## SrPdPt2O6 (Cmmm), electrons
HSE06 + SOC results
maximum power factor divided by relaxation time at 300 K: 5.2 ×10¹⁰ W/(m K² s)
maximum power factor divided by relaxation time at 600 K: 15 ×10¹⁰ W/(m K² s)
maximum power factor divided by relaxation time at 900 K: 30 ×10¹⁰ W/(m K² s)

## In4SnS8 (R3m)
r2SCAN results
refractive index for light polarized perpendicular to the c axis: 2.536
index of refraction for c-polarized light: 2.581

## Cu3TaSe3S (R3m)
r2SCAN results
shortest Ta–S bond length: 2.31 Å
shortest Cu–S bond length: 2.32 Å
shortest Ta–Se bond length: 2.44 Å

## CaAl4Te7 (Pmn21)
r2SCAN+rVV10 results
ω_max: 364 cm-1
phonon band centre: 162 cm-1
Debye temperature from the mean lattice vibrational frequency: 310 K
largest gap in the vibrational density of states (VDOS): 87 cm-1
zero-point energy (ZPE): 30.1 meV per atom
isochoric specific heat capacity (298 K): 0.268 J/g·K

## Ag2CdGeS4 (Pmn21), CB electrons
HSE06 + SOC results
thermoelectric power (TEP) at 600 K with doping of 1e+18 per cubic centimetre: -373 μV K⁻¹
thermoelectric power (TEP) at 600 K with doping of 1e+19 per cubic centimetre: -187 μV K⁻¹
thermoelectric power (TEP) at 600 K with doping of 1e+20 per cubic centimetre: -60 μV K⁻¹

## Ba5PN5 (C2/m)
r2SCAN results
mean on-site interatomic force constant (IFC) for Ba: 89 N/m
mean on-site interatomic force constant (IFC) for P: 562 N/m
mean on-site interatomic force constant (IFC) for N: 178 N/m

## B32 NaIn, mobile holes (h⁺)
r2SCAN + SOC results
remark: The undoped crystal's own electrons and holes change the coefficient by 10 μV/K or more up to 10²¹ per cm³ at 300 K, up to 10²¹ at 600 K and up to 10²¹ at 900 K, and the second set's often at heavier doping and lower temperature too. Those values, of which some even have their sign reversed, hang on the overlap, and on giving electrons and holes the same relaxation time. r2SCAN can close a real gap. HSE06 gives these bands no gap
thermoelectric power (TEP) at 900 K with doping of 1e+18 per cubic centimetre: -33 μV K⁻¹
thermoelectric power (TEP) at 900 K with doping of 1e+19 per cubic centimetre: -32 μV K⁻¹
thermoelectric power (TEP) at 900 K with doping of 1e+20 per cubic centimetre: -29 μV K⁻¹
thermoelectric power (TEP) at 900 K with doping of 1e+21 per cubic centimetre: 12 μV K⁻¹

## Bi2O2Se (I4/mmm)
r2SCAN results
Fröhlich effective mass for holes: 0.94 mₑ
Frohlich mass (electron): 0.20 mₑ